First-principles data

With r2SCAN, we obtain for a substitutional Be impurity at the Ta site in B-tantalum pentoxide (remark: this charge state isn't settled) a Be site-projected magnetic moment inside the PAW augmentation sphere, defect charge +2 of 0.00 μ_B and a Be site-projected magnetic moment inside the PAW augmentation sphere, defect charge 0 of -0.01 μ_B.